Simulation summary

crystal	case	theory	remark	result
non-crystalline In–Ga–Zn oxide with [In]:[Ga]:[Zn] = 5:1:6	O atom (neighbours In at 2.09 Å (which has 6 O), In at 2.10 Å (6 O), In at 2.23 Å (6 O)), defect-free, quenched sample 6, 1 eV broadening, energy scale calibrated to ZnO's measured peak	r2SCAN with a full core hole	such values missed their lab check; a learned potential made the glass	rising-edge energy at 0.25 Mb in the O K-edge absorption spectrum 531.07 eV; intensity-weighted mean energy of the O K-edge absorption (528–548 eV) 538.19 eV; O K-edge XAS peak position (1st of 4 peaks) 532.8 eV; E$_{peak}$ (O K-edge XAS, 2nd of 4 peaks) 536.3 eV; hν at O K-edge XAS peak 3 of 4 538.6 eV; 4th peak energy in O K-XANES (of 4 peaks) 545.3 eV
non-crystalline In–Ga–Zn oxide with [In]:[Ga]:[Zn] = 1:4:1	O atom (neighbours Ga at 1.83 Å (which has 4 O), Ga at 1.89 Å (4 O), Ga at 1.92 Å (4 O); 2.22 Å from the defect) at an O vacancy (charge +2; the missing O was bonded to 3 Ga; nearest metals Ga at 2.0 Å, Ga at 2.1 Å, Ga at 2.2 Å, Ga at 2.9 Å and Ga at 3.5 Å), 1 eV broadening, energy scale calibrated to ZnO's measured peak	r2SCAN with half a core hole	such values missed their lab check; a learned potential made the glass; includes a lasting rearrangement of the glass	rising-edge energy at 0.25 Mb in the O K-edge absorption spectrum 532.79 eV; intensity-weighted mean energy of the O K-edge absorption (528–548 eV) 539.45 eV; O K-edge XAS peak position (1st of 3 peaks) 534.8 eV; E$_{peak}$ (O K-edge XAS, 2nd of 3 peaks) 540.6 eV; hν at O K-edge XAS peak 3 of 3 543.6 eV
amorphous Ga-Zn oxide (Ga:Zn = 1:2)	O atom (of a hydroxyl; neighbours Ga at 1.85 Å (which has 4 O), Zn at 2.00 Å (4 O), Zn at 2.32 Å (5 O); H at 1.002 Å; 1.0 Å from the defect) at interstitial H (charge +1; as a hydroxyl; nearest metals Zn at 2.2 Å, Ga at 2.5 Å, Zn at 2.5 Å, Zn at 2.9 Å and Ga at 3.0 Å), 1 eV broadening, energy scale calibrated to ZnO's measured peak	r2SCAN with half a core hole	such values missed their lab check; a learned potential made the glass	rising-edge energy at 0.25 Mb in the O K-edge absorption spectrum 534.05 eV; intensity-weighted mean energy of the O K-edge absorption (528–548 eV) 540.65 eV; O K-edge XAS peak position (1st of 2 peaks) 539.3 eV; E$_{peak}$ (O K-edge XAS, 2nd of 2 peaks) 541.1 eV
amorphous indium zinc oxide with an atomic In:Zn ratio of 1:1	O atom (neighbours Zn at 1.99 Å (which has 4 O), Zn at 2.05 Å (4 O), Zn at 2.06 Å (4 O), In at 2.26 Å (5 O)), defect-free, quenched sample 6, 1 eV broadening, energy scale calibrated to ZnO's measured peak	r2SCAN with half a core hole	such values missed their lab check; a learned potential made the glass	rising-edge energy at 0.25 Mb in the O K-edge absorption spectrum 531.34 eV; intensity-weighted mean energy of the O K-edge absorption (528–548 eV) 538.47 eV; O K-edge XAS peak position (1st of 3 peaks) 533.7 eV; E$_{peak}$ (O K-edge XAS, 2nd of 3 peaks) 535.2 eV; hν at O K-edge XAS peak 3 of 3 541.5 eV